DFT results

Calculations on the rubidium rhodium fluoride RbRhF₆ (space group R3̄, no. 148) with r2SCAN yield an enthalpy of formation of -2.08 eV per atom.
With r2SCAN, we obtain for the Mg-Ni-Pd compound Mg₄NiPd (space group P4/mmm, no. 123) an enthalpy of formation of -0.29 eV per atom.
With r2SCAN, we obtain for the plutonium palladium silicide PuPd₂Si₂ (space group I4/mmm, no. 139) an enthalpy of formation of -0.84 eV per atom.
Calculations on the Nb-Mn-Pt compound NbMn₂Pt (space group P4/mmm, no. 123) with r2SCAN yield an enthalpy of formation of -0.40 eV per atom.
Calculations on ordered Ta₀.₅Nb₀.₅Pd (space group P4/mmm, no. 123) with r2SCAN yield an enthalpy of formation of -0.29 eV per atom.
With r²SCAN+rVV10, we obtain for Eu3O(OH)4 (space group P-3m1) an enthalpy of formation of -2.11 eV per atom.
Calculations on Rh4Sb (space group I4/m) with r2SCAN yield an enthalpy of formation of -0.17 eV per atom.
With r2SCAN, we obtain for the europium gold germanide EuAuGe (space group Imm2, no. 44) an enthalpy of formation of -0.81 eV per atom.
With r²SCAN+rVV10, we obtain for LiPb₂Br₄Cl (space group C2/m, no. 12) an enthalpy of formation of -1.30 eV per atom.
With r2SCAN, we obtain for the barium rhodium fluoride BaRhF₅ (space group C2/c, no. 15) an enthalpy of formation of -2.79 eV per atom.
Calculations on the palladium zirconium telluride PdZrTe₂ (space group P2₁/c, no. 14) with r²SCAN+rVV10 yield an enthalpy of formation of -0.86 eV per atom.
With r²SCAN+rVV10, we obtain for ordered CsLiPSe₃ (space group C2/m, no. 12) an enthalpy of formation of -0.92 eV per atom.
With r2SCAN, we obtain for Ca2YAg9 (space group R-3m) an enthalpy of formation of -0.19 eV per atom.
With r²SCAN+rVV10, we obtain for C13H12BrN3O4 (space group Cc) an enthalpy of formation of -0.16 eV per atom.
Calculations on the potassium mercury antimonide KHgSb (space group P6₃/mmc, no. 194) with r²SCAN+rVV10 yield an enthalpy of formation of -0.45 eV per atom.
With r2SCAN, we obtain for the Ti-Ta-Ir compound Ti₆TaIr₅ (space group Cmmm, no. 65) an enthalpy of formation of -0.83 eV per atom.